Computed values

We ran DFT-r2SCAN on a Zn atom (bonded to 4 O at 1.89 to 2.06 Å) in amorphous InGaZnO4 with a low mass density of 5.53 g cm⁻³ (quenched structure 3, no defects) (remark: such values missed their lab check; a learned potential made the glass) and found that its quadrupole coupling C_Q of ⁶⁷Zn is -26.1 MHz and its field-gradient asymmetry η is 0.06.